[harmonic transition-state theory on r²SCAN+rVV10//rev-vdW-DF2] bond cleavage in H2O* to yield OH* and H* on Mo(110) with an acetylacetonate adlayer of 2.3 ligands nm⁻², 1.75 nm² cell, acac: acetylacetonate (remark: the same calculation in rev-vdW-DF2 missed its lab check on clean surfaces' barriers; the layer has a lower arrangement that the search missed; the barrier may be too high, as the path starts above the reactants' lowest state; any barrier to entering the layer is left out): log10 of the reactive sticking coefficient at 300 °C, neglecting site blocking by the layer = 0.0
[harmonic transition-state theory on rev-vdW-DF2] HCOOH* → COOH* + H* on Ru(0001) precovered with 2.9 PF3/nm², simulation cell of 1.02 nm² in the surface plane (remark: this method missed its lab check on clean surfaces' barriers; any barrier to entering the layer is left out): log10 of the reactive sticking coefficient at 300 °C, neglecting site blocking by the layer = 0.0